Calculated properties

hybrid DFT (HSE06) predicts that substitutional manganese on the aluminum site in wurtzite aluminium nitride (No. 186) (charge 0, spin 2, about C3v symmetry, nucleus: Al with 4 N at 1.86 to 1.90 Å, 3.13 Å from the atom with the most spin, mean of 6 alike) has a ²⁷Al nuclear quadrupole coupling constant (NQCC) of 2.35 MHz, a quadrupole asymmetry parameter of 0.79, a local spin population from Voronoi analysis of 0.011 electrons, a s-orbital spin population in the atom's PAW sphere of 0.002 electrons, a site-projected net spin of p character (PAW sphere) of 0.003 electrons and a d-orbital spin population in the atom's PAW sphere of 0.003 electrons.